{"compound": "ordered In0.75Ga0.25N", "space_group": "Cm", "system": "(010) surface plane, 3.4 Å film", "method": "optB88-vdW", "CBM depth below vacuum [eV]": 4.09}
{"compound": "ordered Zn0.5Cd0.5Se", "space_group": "R3m", "method": "DFT-PBEsol", "E_f [eV atom⁻¹]": -0.59}